A15 Nb3Ga (No. 223), compare: mixture; PBEsol against the same mixture relaxed again; PBEsol energy relative to the mixture of competing phases 44 meV per atom
Rh2SnAs (No. 14), compare: mixture; PBEsol against the same mixture relaxed again; PBEsol energy relative to the mixture of competing phases -82 meV per atom
Ba2Pd5Au12 (No. 166), compare: mixture; PBEsol against the same mixture relaxed again; PBEsol energy relative to the mixture of competing phases 9 meV per atom
MgPtSi (No. 62), compare: mixture; PBEsol against the same mixture relaxed again; PBEsol energy relative to the mixture of competing phases -20 meV per atom
chalcopyrite MgSnSb2, compare: mixture; PBEsol against the same mixture relaxed again; PBEsol energy relative to the mixture of competing phases 52 meV per atom
Mn5Al (No. 65), compare: mixture; PBEsol against the same mixture relaxed again; PBEsol energy relative to the mixture of competing phases -10 meV per atom
L12 TiCo3 (No. 221), compare: mixture; PBEsol against the same mixture relaxed again; PBEsol energy relative to the mixture of competing phases -84 meV per atom
LiPt7 (No. 225), compare: mixture; PBEsol against the same mixture relaxed again; PBEsol energy relative to the mixture of competing phases -35 meV per atom
Th5OsPt4 (No. 87), compare: mixture; PBEsol against the same mixture relaxed again; PBEsol energy relative to the mixture of competing phases 27 meV per atom
Mo2BC (No. 63), compare: mixture; PBEsol against the same mixture relaxed again; PBEsol energy relative to the mixture of competing phases 52 meV per atom
Cu2ScO4 (No. 15), compare: mixture; PBEsol against the same mixture relaxed again; PBEsol energy relative to the mixture of competing phases -5 meV per atom
Mg4NiCu (No. 180), compare: mixture; PBEsol against the same mixture relaxed again; PBEsol energy relative to the mixture of competing phases -4 meV per atom